Simulation summary

1. otherwise H-terminated Si(110), band of the bend of SiH bonded to three Si (4 modes per cell) at the reacting site after the step SiH3CH3(g) → SiH2CH3* + H* (at two bonded surface atoms (bare Si and bare Si)), cell area 1.3 nm²: r2SCAN+rVV10 (remark: the product may have lower forms) harmonic wavenumber of the band's lowest mode 613 cm-1, harmonic wavenumber of the band's highest mode 653 cm-1
2. β-Si3N4(0001) surface terminated with 6.0 NH2 and 6.0 NH per nm², band of the C-H stretch of CH3 bonded to N (the lower in wavenumber of 2 such; 2 modes per cell) at the reacting site after the step N-H* + SiMe3(NMe2) → N-SiMe2(NMe2)* + CH4, cell area 1.5 nm²: r2SCAN+rVV10 (remark: such values missed their lab check in r2SCAN+rVV10; the product may have lower forms) harmonic wavenumber of the band's lowest mode 2920 cm-1, harmonic wavenumber of the band's highest mode 2930 cm-1